Simulation summary

| formula | symmetry | system | functional | remark | result |
|---|---|---|---|---|---|
| TiV3Ru2Si4 | Amm2 | - | PET-OMat-S (machine-learned potential) | - | formation energy per atom -0.54 eV atom⁻¹ |
| CuNi2TeO6 | R3 | - | PBEsol+U | - | mean density of states in a window of roughly ±0.4 eV centred on EF 0.276 states/eV per atom; near-EF spin polarization -94.19 %; maximum atom-resolved spin moment 1.732 μ_B |
| cubic TiMn4Al | F-43m | - | r²SCAN | - | cell volume per atom 12.1 Å³ per atom |
| tetragonal Sc2FeAl4Ge2 | I4/mmm | (001) surface, 9.4 Å thick film | TM | - | work function 3.42 eV |
| rutile-type IrO2 | - | (100) surface, 4.5 Å thick film | LDA | - | work function 6.34 eV |
| orthorhombic TaIrSi | Pnma | - | LDA | - | mean density of states in a window of roughly ±0.4 eV centred on EF 0.329 states/eV per atom |
| orthorhombic MgPb3S2Se2 | Pmm2 | neutral sulfur vacancy (next to 6 Pb), 32 atoms per supercell | HSE | - | calculated HOMO-LUMO gap 0.000 eV |
| hexagonal Ti6Al3C2N | P6322 | - | GGA-PBEsol | - | mean density of states in a window of roughly ±0.4 eV centred on EF 0.401 states/eV per atom; formation energy referenced to the P63/mmc phases of Ti2AlN and Ti2AlC -11.77 meV per atom |
| rhombohedral InAl3P2Sb2 | R3m | - | PBEsol+D3 | - | effective mass of electrons 0.11 m0 |
| cubic TaIrCo4 | F-43m | - | HISS | doubtful: the run may have ended in a false, metastable or unconverged electronic or spin state | mean density of states in a window of roughly ±0.4 eV centred on EF 0.477 states/eV per atom; near-EF spin polarization -32.06 % |
| monoclinic Sn4SSe7 | Cm | atomically thin sheet, layer number N = 1 | LDA | doubtful | effective mass of electrons 0.32 m0 |
| orthorhombic Sr2Pt4Zn3Ga | C222 | copper atom occupying a platinum lattice site (site 1 of 3), 1-in-12 replacement | GGA-PBEsol | - | mean density of states in a window of roughly ±0.4 eV centred on EF 0.367 states/eV per atom |
| tetragonal Hg8SeTe7 | P-42m | - | N12 | - | C33 48.65 GPa; C44 20.61 GPa; Poisson's ratio (Voigt–Reuss–Hill average) 0.335 |
| tetragonal TaNb2Al | P4/mmm | (110) surface, 4.8 Å thick film | GGA-PBEsol | - | mean density of states in a window of roughly ±0.2 eV centred on EF 1.301 states/eV per atom |
| Hf6MoAl | I4/mmm | (100) surface, 9.0 Å film | HSEsol | - | work function 4.10 eV |
| rhombohedral RuTlF6 | R-3m | (11-20) surface, 11.5 Å thick film | HSE | - | net magnetic moment μ 0.38 μB/atom |
| SrCaAl4Po8 | P422 | - | PET-MAD-S 1.6 (machine-learned potential) | - | modulus of rigidity (Hill average) 12.77 GPa; isotropic Young's modulus in the Voigt–Reuss–Hill (VRH) scheme 32.64 GPa; largest normal-mode wavenumber at the simulation cell's Brillouin-zone center 341.2 1/cm; formation energy referenced to the I422 phases of SrAl2Po4 and CaAl2Po4 0.368 meV per atom; Poisson's ratio (Voigt–Reuss–Hill average) 0.278; longitudinal wave speed cL in a polycrystal 2.549 km/s |
| Sr2Ir2O7 | Fd-3m | neutral Ir vacancy, 44-atom cell, from the pure elements | r²SCAN | doubtful | defect formation enthalpy ΔHf 4.81 eV |
| tetragonal TiMnCu4In2 | P4/mmm | hafnium atom occupying a titanium lattice site, 1-in-4 replacement | GGA-PBEsol | - | mean density of states in a window of roughly ±0.4 eV centred on EF 0.404 states/eV per atom; near-EF spin polarization 4.15 %; net magnetic moment of the simulation cell (spin only) 15.6 μ_B; maximum atom-resolved spin moment 3.690 μ_B |
| Cu2HgSnSTe3 | Cm | Cd substituting for Hg, 1 in 4 | r2SCAN+SOC | doubtful: it includes the strain energy of another functional's geometry | ΔE_sub -0.69 eV |
| monoclinic Mg3La2Co2 | C2/m | (100) surface, 5.0 Å thick film | BEEF-vdW | - | mean density of states in a window of roughly ±0.2 eV centred on EF 0.918 states/eV per atom; maximum atom-resolved spin moment 0.000 μ_B |
| YNi2Zn4 | I4/mmm | (100) surface, 9.5 Å film | GGA-PBEsol | - | work function 4.11 eV |
| TaMoReS6 | - | atomically thin sheet | HSE | - | EA 4.34 eV |
| monoclinic InGa4AsSb4 | Cm | (010) surface, 4.3 Å thick film | HISS | - | ionisation energy 5.47 eV |
| trigonal CaMn2Sb2 | P-3m1 | (11-20) surface, 8.3 Å thick film | LDA | not the ground state | work function 3.90 eV |
| orthorhombic Ba4Pd2TeS | Imma | - | HSE | - | cell volume per atom 37.3 Å³ per atom |
| Au3GaSn | P21/m | (001) surface, 8.6 Å film | GGA-PBEsol | - | work function 4.35 eV |
| tetragonal BaSrGa6Al2 | P4mm | - | r²SCAN | doubtful | mean density of states in a window of roughly ±0.4 eV centred on EF 0.275 states/eV per atom |
| SrCo4Ge6 | - | slab cut parallel to the (001) plane, ~8 Å thick, indexed on the ordered crystal's axes | OFR2 | - | ionisation energy 4.30 eV |
| monoclinic ScPt5Pd2 | C2/m | nickel atom occupying a platinum lattice site (next to 8 Pt and 4 Sc), 1-in-20 replacement | HSE12s | - | mean density of states in a window of roughly ±0.4 eV centred on EF 0.499 states/eV per atom; near-EF spin polarization -23.07 %; net magnetic moment of the simulation cell (spin only) 6.181 μ_B; maximum atom-resolved spin moment 1.576 μ_B |
| tetragonal BaAg6P2 | P4/mmm | potassium atom occupying a barium lattice site, 1-in-4 replacement | HSE | - | mean density of states in a window of roughly ±0.4 eV centred on EF 0.236 states/eV per atom |
| tetragonal Ni8Zr5Ti3 | I4/mmm | - | GGA-PBEsol | - | formation energy per atom -0.34 eV atom⁻¹ |